* ordered Rb₀.₈K₀.₂I [Immm], neutral interstitial hydrogen (Hᵢ), 30-atom supercell: DFT-HSE06 largest displacement of a host atom 0.114 angstrom
* RuHf₂Si₂ (100) [P4/mbm], slab thickness = 18.8 Å: DFT-HSE06 mean density of states in a window of roughly ±0.2 eV centred on E_F 0.342 states/eV per atom
* PtAg2 [P2/m], (100) surface, 6.9 Å film: DFT-PBEsol mean density of states in a window of roughly ±0.2 eV centred on E_F 0.428 states/eV per atom
* Sn₂AuSb [R3m]: MACE-MPA-0 (machine-learned potential) (remark: without LO-TO splitting) ω_max(Γ) 113 cm^-1
* B2 VRu [Pm-3m], Hf substituting for Ru, 6.25% Hf: DFT-PBEsol mean density of states in a window of roughly ±0.4 eV centred on E_F 1.431 states/eV per atom
* Ga₅InAs₅Sb [Pm], neutral interstitial copper (Cuᵢ), 24-atom supercell, referenced to the pure elements: AM05 (remark: doubtful: it includes the strain energy of another functional's geometry) ΔE_f 1.8 eV
* Al₂In₃N₃As₂ [Cm]: DFT-r2SCAN cell length a 12.29 angstrom, cell parameter along the b axis 3.654 angstrom, length of lattice vector c 9.212 angstrom
* Ti6C2N [P42/mnm]: MS-PBEl theoretical band gap 0.0 eV